r²SCAN predicts that Ca3 In1 Pt8 in R3m, #160 has a mean atomic volume of 18.4 A^3/atom.

r²SCAN gives Rh7 Sb1 in Fm-3m, #225 a real part of the relative permittivity at 633 nm of -24 and an optical dielectric constant (imaginary part, 633 nm) of 32.